{"compound": "InMe3 adsorbed on bare anatase TiO2(001)", "system": "coverage 0.78 per nm², reacted: split into InCH3 (on O) and 2 × CH3 (on Ti), 2 In-C bonds opened", "method": "rev-vdW-DF2//r2SCAN+rVV10", "remark": "not checked against measurements; the real surface's reconstruction is left out; the surface is metastable, as it has a lower form; other products may be lower", "E_ads for reactive adsorption from the gas phase (negative if exothermic) [eV]": -2.05}
{"compound": "Si2H6 on the 2×1 Si(100) surface, each dimer half NH2- and half H-terminated, with the NH2 ends all on one side of the row", "system": "coverage 0.85 per nm², reacted: split into SiNH5 (with NH2 from the surface, unbound) and SiH3 (on Si), 1 Si-Si bond opened", "method": "ωB97M-V//r2SCAN+rVV10", "remark": "not checked against measurements; other products may be lower", "E_ads for reactive adsorption from the gas phase (negative if exothermic) [eV]": -0.71}
{"compound": "OH on GaN(10-10) with every top Ga capped by one NH2 and every top N capped by one H", "system": "coverage 1.01 per nm², reacted: its O on 1 Ga, H2N came loose from the slab, and in the surface 1 Ga-N bond opened", "method": "r2SCAN+rVV10", "remark": "not checked against measurements; other products may be lower", "E_ads for reactive adsorption from the gas phase (negative if exothermic) [eV]": -1.40}
{"compound": "HNMe2 adsorbed on Ge(100)-(2×1), with one SH and one H on each dimer, and every SH on the same side of the row", "system": "coverage 0.78 per nm², reacted: C2H8N (with H from the surface, unbound)", "method": "HSE06-D3//r2SCAN+rVV10", "remark": "not checked against measurements; other products may be lower", "E_ads for reactive adsorption from the gas phase (negative if exothermic) [eV]": -0.82}
{"compound": "SiHMe3 adsorbed on bare bixbyite Y2O3(111)", "system": "coverage 0.52 per nm², reacted: split into SiC3H9 (on O) and H (on Y), 1 Si-H bond opened", "method": "rev-vdW-DF2//r2SCAN+rVV10", "remark": "not checked against measurements; other products may be lower", "E_ads for reactive adsorption from the gas phase (negative if exothermic) [eV]": -1.82}
{"compound": "SiH2I2 adsorbed on bare In0.5Ga0.5As(110)", "system": "coverage 0.69 per nm², reacted: split into SiH2I (on As) and I (on In), 1 I-Si bond opened", "method": "r2SCAN+rVV10", "remark": "this method missed its lab check; the alloy is an ordered stand-in; other products may be lower", "E_ads for reactive adsorption from the gas phase (negative if exothermic) [eV]": -1.80}
{"compound": "dicobalt hexacarbonyl tert-butylacetylene adsorbed on bare TiN(111), ending in Ti", "system": "coverage 0.68 per nm², reacted: split into Co2C12H9O6 (on Ti) and H (on Ti), 1 C-H bond opened", "method": "rev-vdW-DF2", "remark": "the same calculation in r2SCAN+rVV10 missed its lab check; other products may be lower", "E_ads for reactive adsorption from the gas phase (negative if exothermic) [eV]": -14.55}
{"compound": "Si2H6 on the fluorinated β-Ga2O3(010) surface carrying 2.9 terminal and 8.7 bridging F atoms per nm²", "system": "coverage 0.73 per nm², reacted: split into SiH2F (with F from the surface, on O) and SiH4 (unbound), 1 Si-H and 1 Si-Si bonds opened and 1 Si-H bond formed", "method": "RPBE-D3//r2SCAN+rVV10", "remark": "not checked against measurements; the surface is metastable, as it has a lower form; other products may be lower", "E_ads for reactive adsorption from the gas phase (negative if exothermic) [eV]": -1.20}
{"compound": "HBr on alpha-Al2O3(1-102) bearing 4.1 singly coordinated OH and 4.1 bridging OH per nm²", "system": "coverage 0.82 per nm², reacted: split into Br (on Al) and H (on O), 1 Br-H bond opened", "method": "r2SCAN+rVV10", "remark": "not checked against measurements; other products may be lower", "E_ads for reactive adsorption from the gas phase (negative if exothermic) [eV]": -2.14}
{"compound": "SiH2Cl2 adsorbed on bare diamond(100), with symmetric dimers (2×1)", "system": "coverage 0.99 per nm², reacted: split into SiHCl2 (on C) and H (on C), 1 Si-H bond opened", "method": "rev-vdW-DF2//r2SCAN+rVV10", "remark": "the same calculation in r2SCAN+rVV10 missed its lab check; other products may be lower", "E_ads for reactive adsorption from the gas phase (negative if exothermic) [eV]": -3.88}
{"compound": "OH adsorbed on GaAs(110), with one OH on each top Ga and one H on each top As", "system": "coverage 0.74 per nm², reacted: OH2 (with H from the surface, unbound)", "method": "RPBE-D3//r2SCAN+rVV10", "remark": "not checked against measurements; the surface is metastable, as it has a lower form; other products may be lower", "E_ads for reactive adsorption from the gas phase (negative if exothermic) [eV]": -2.69}
{"compound": "atomic N adsorbed on zinc-blende ZnS(110), with one H2S for each top Zn, a third of them split into SH and H", "system": "coverage 0.82 per nm², reacted: NSH2 (with H2S from the surface, on Zn)", "method": "ωB97M-V//r2SCAN+rVV10", "remark": "not checked against measurements; the surface is metastable, as it has a lower form; other products may be lower", "E_ads for reactive adsorption from the gas phase (negative if exothermic) [eV]": -3.28}
{"compound": "acetylacetone (enol) adsorbed on bare tetragonal SrTiO3(001), SrO-ended", "system": "coverage 0.83 per nm², reacted: split into C5H7O2 (on Sr) and H (on O), 1 O-H bond opened", "method": "HSE06-D3//r2SCAN+rVV10", "remark": "the real surface's reconstruction is left out; other products may be lower", "E_ads for reactive adsorption from the gas phase (negative if exothermic) [eV]": -2.61}
{"compound": "SiHCl3/r-SnO2(110) (clean)", "system": "coverage 0.78 per nm², reacted: split into SiCl3 (on O) and H (on O), 1 Si-H bond opened", "method": "rev-vdW-DF2//r2SCAN+rVV10", "remark": "not checked against measurements; electrons probably enter the slab's conduction band, so it's sensitive to the cell and method; depends on the slab's thickness; other products may be lower", "E_ads for reactive adsorption from the gas phase (negative if exothermic) [eV]": -3.59}
{"compound": "InMe3 adsorbed on bare β-Si3N4(10-10)", "system": "coverage 0.76 per nm², reacted: split into InCH3 (on N) and 2 × CH3 (on Si), 2 In-C bonds opened", "method": "RPBE-D3//r2SCAN+rVV10", "remark": "not checked against measurements", "E_ads for reactive adsorption from the gas phase (negative if exothermic) [eV]": -6.70}
{"compound": "AsH3 on the clean bixbyite In2O3(111) surface", "system": "coverage 0.56 per nm², reacted: split into AsH2 (on O) and H (on O), 1 As-H bond opened", "method": "RPBE-D3//r2SCAN+rVV10", "remark": "not checked against measurements; electrons probably enter the slab's conduction band, so it's sensitive to the cell and method; other products may be lower", "E_ads for reactive adsorption from the gas phase (negative if exothermic) [eV]": -1.62}
{"compound": "AcOH/Nb(110) (clean surface)", "system": "coverage 0.81 per nm², reacted: split into C2H3O (on Nb) and OH (on Nb), 1 C-O bond opened", "method": "rev-vdW-DF2", "remark": "the same calculation in r2SCAN+rVV10 missed its lab check; other products may be lower", "E_ads for reactive adsorption from the gas phase (negative if exothermic) [eV]": -3.93}
{"compound": "MoF6/wz-ZnO(10-10), hydroxylated (terminal OH: 3.0 nm⁻², bridging OH: 3.0 nm⁻², H2O: 3.0 nm⁻²)", "system": "coverage 0.75 per nm², reacted: MoOF6 (with O from the surface, on Zn)", "method": "rev-vdW-DF2//r2SCAN+rVV10", "remark": "not checked against measurements; other products may be lower", "E_ads for reactive adsorption from the gas phase (negative if exothermic) [eV]": -1.77}
{"compound": "H2O2 adsorbed on bare Al(111)", "system": "coverage 0.91 per nm², reacted: split into OH2 (on Al) and O (on Al), 1 O-O and 1 O-H bonds opened and 1 O-H bond formed", "method": "r2SCAN+rVV10", "remark": "this method missed its lab check", "E_ads for reactive adsorption from the gas phase (negative if exothermic) [eV]": -6.32}
{"compound": "C2H5OH on the adsorbate-free IrO2(110) surface", "system": "coverage 0.83 per nm², reacted: split into C2H5O (on Ir) and H (on O), 1 O-H bond opened", "method": "vdW-DF2", "remark": "the same calculation in r2SCAN+rVV10 missed its lab check; the thin slab distorts; other products may be lower", "E_ads for reactive adsorption from the gas phase (negative if exothermic) [eV]": -2.22}
{"compound": "SiH3(NMe2) adsorbed on bare tetragonal W2N(001), of the β-Mo2N type", "system": "coverage 0.68 per nm², reacted: split into SiC2H6N (on W) and 3 × H (on W), 3 Si-H bonds opened", "method": "rev-vdW-DF2", "remark": "the same calculation in r2SCAN+rVV10 missed its lab check; the surface is metastable, as it has a lower form; other products may be lower", "E_ads for reactive adsorption from the gas phase (negative if exothermic) [eV]": -3.87}
{"compound": "clean AlN(10-10) with adsorbed MoCl5", "system": "coverage 1.08 per nm², reacted: split into MoCl4 (on Al and N) and Cl (on Al), 1 Mo-Cl bond opened", "method": "rev-vdW-DF2//r2SCAN+rVV10", "remark": "not checked against measurements; other products may be lower", "E_ads for reactive adsorption from the gas phase (negative if exothermic) [eV]": -6.10}
{"compound": "Hf(NEtMe)4 adsorbed on bare Ti(0001)", "system": "coverage 0.64 per nm², reacted: split into HfC12H30N4 (on Ti) and 2 × H (on Ti), 3 C-H bonds opened and 1 Hf-H and 1 Hf-C bonds formed", "method": "r2SCAN+rVV10", "remark": "this method missed its lab check; the slab's magnetism is unchecked; the slab's magnetism is probably much exaggerated; other products may be lower", "E_ads for reactive adsorption from the gas phase (negative if exothermic) [eV]": -6.74}
{"compound": "ClF3 adsorbed on bare InP(110)", "system": "coverage 0.68 per nm², reacted: split into Cl (on In and P), 2 × F (on In) and F (on P), 3 Cl-F bonds opened", "method": "ωB97M-V//r2SCAN+rVV10", "remark": "the same calculation in r2SCAN+rVV10 missed its lab check; other products may be lower", "E_ads for reactive adsorption from the gas phase (negative if exothermic) [eV]": -9.32}